First-principles data

crystal & symmetry & case & theory & remark & result \\
\hline
Nb₂AlC MAX phase & - & cell and coordinates from the r²SCAN meta-GGA & r²SCAN + spin-orbit coupling & - & ballistic conductance per unit area across the (0001) plane 0.249 ×10¹⁵ S/m²; ballistic conductance per unit area across the (10-10) plane 0.662 ×10¹⁵ S/m²; ballistic conductance per unit area across the (11-20) plane 0.672 ×10¹⁵ S/m²; ballistic conductance per unit area across the (10-11) plane 0.654 ×10¹⁵ S/m² \\
LaPtAl & No. 62 & r2SCAN-optimized geometry with lattice parameters b < a < c & DFT-PBEsol & - & ballistic conductance per unit area across the (001) plane 0.223 ×10¹⁵ S/m²; ballistic conductance per unit area across the (100) plane 0.281 ×10¹⁵ S/m²; ballistic conductance per unit area across the (010) plane 0.267 ×10¹⁵ S/m²; ballistic conductance per unit area across the (110) plane 0.291 ×10¹⁵ S/m²; ballistic conductance per unit area across the (101) plane 0.262 ×10¹⁵ S/m²; ballistic conductance per unit area across the (011) plane 0.261 ×10¹⁵ S/m² \\
RbHg₂ & No. 74 & relaxed using the r2SCAN functional, a the shortest axis and c the longest & DFT-PBEsol & - & ballistic conductance per unit area across the (111) plane 0.363 ×10¹⁵ S/m² \\
half-Heusler MgPdSb & - & - & DFT-PBEsol & not checked against measurements & ballistic conductance per unit area across the (001) plane 0.662 ×10¹⁵ S/m²; ballistic conductance per unit area across the (110) plane 0.647 ×10¹⁵ S/m²; ballistic conductance per unit area across the (111) plane 0.679 ×10¹⁵ S/m²; orientation-averaged ballistic conductance per unit area 0.663 ×10¹⁵ S/m² \\
Cu₄Al & No. 198 & cell and coordinates from the r²SCAN meta-GGA & DFT-PBEsol & - & ballistic conductance per unit area across the (001) plane 0.434 ×10¹⁵ S/m²; ballistic conductance per unit area across the (110) plane 0.433 ×10¹⁵ S/m²; ballistic conductance per unit area across the (111) plane 0.444 ×10¹⁵ S/m² \\
Y₃Ir & No. 62 & relaxed using the r2SCAN functional, c the shortest axis and b the longest & DFT-PBEsol & - & ballistic conductance per unit area across the (001) plane 0.227 ×10¹⁵ S/m²; ballistic conductance per unit area across the (100) plane 0.227 ×10¹⁵ S/m²; ballistic conductance per unit area across the (010) plane 0.232 ×10¹⁵ S/m²; ballistic conductance per unit area across the (110) plane 0.229 ×10¹⁵ S/m²; ballistic conductance per unit area across the (101) plane 0.222 ×10¹⁵ S/m²; ballistic conductance per unit area across the (011) plane 0.231 ×10¹⁵ S/m² \\
δ-AuSn & - & - & DFT-r2SCAN & not checked against measurements & ballistic conductance per unit area across the (0001) plane 0.680 ×10¹⁵ S/m²; ballistic conductance per unit area across the (10-10) plane 0.699 ×10¹⁵ S/m²; ballistic conductance per unit area across the (11-20) plane 0.712 ×10¹⁵ S/m²; ballistic conductance per unit area across the (10-11) plane 0.672 ×10¹⁵ S/m²; orientation-averaged ballistic conductance per unit area 0.677 ×10¹⁵ S/m² \\
CaPdIn & No. 62 & r2SCAN-optimized geometry with lattice parameters b < a < c & r²SCAN + spin-orbit coupling & - & ballistic conductance per unit area across the (111) plane 0.509 ×10¹⁵ S/m² \\
NiAs-type palladium antimonide & - & cell and coordinates from the r²SCAN meta-GGA & DFT-r2SCAN & - & ballistic conductance per unit area across the (0001) plane 0.776 ×10¹⁵ S/m²; ballistic conductance per unit area across the (10-10) plane 0.723 ×10¹⁵ S/m²; ballistic conductance per unit area across the (11-20) plane 0.747 ×10¹⁵ S/m²; ballistic conductance per unit area across the (10-11) plane 0.730 ×10¹⁵ S/m² \\
B2 OsAl & - & cell and coordinates from the r²SCAN meta-GGA & DFT-HSE06 & - & ballistic conductance per unit area across the (001) plane 1.25 ×10¹⁵ S/m²; ballistic conductance per unit area across the (110) plane 1.35 ×10¹⁵ S/m²; ballistic conductance per unit area across the (111) plane 1.37 ×10¹⁵ S/m² \\
LuB₂C & No. 55 & relaxed using the r2SCAN functional, c the shortest axis and b the longest & DFT-r2SCAN & - & ballistic conductance per unit area across the (001) plane 0.526 ×10¹⁵ S/m²; ballistic conductance per unit area across the (100) plane 0.375 ×10¹⁵ S/m²; ballistic conductance per unit area across the (010) plane 0.308 ×10¹⁵ S/m²; ballistic conductance per unit area across the (110) plane 0.375 ×10¹⁵ S/m²; ballistic conductance per unit area across the (101) plane 0.491 ×10¹⁵ S/m²; ballistic conductance per unit area across the (011) plane 0.483 ×10¹⁵ S/m² \\
Ti6Ge5 & Ibam & r2SCAN structure, axes c < a < b & DFT-PBEsol & - & ballistic conductance per unit area across the (001) plane 0.461 ×10¹⁵ S/m²; ballistic conductance per unit area across the (100) plane 0.307 ×10¹⁵ S/m²; ballistic conductance per unit area across the (010) plane 0.209 ×10¹⁵ S/m²; ballistic conductance per unit area across the (110) plane 0.295 ×10¹⁵ S/m²; ballistic conductance per unit area across the (101) plane 0.427 ×10¹⁵ S/m²; ballistic conductance per unit area across the (011) plane 0.449 ×10¹⁵ S/m² \\